Within PBEsol ΔSCF on r2SCAN geometries, Si on Ga's site next to a vacancy of Ga in zinc-blende GaP (F-43m) (charge -2, atom: P with 1 Si at 2.22 Å and 2 Ga at 2.36 Å, 2.2 Å from the defect) (remark: such values missed their lab check, which had only other elements; one k-point can split like atoms by about 0.3 eV) is found to have a P 2p BE shift vs. pristine crystal of -0.81 eV.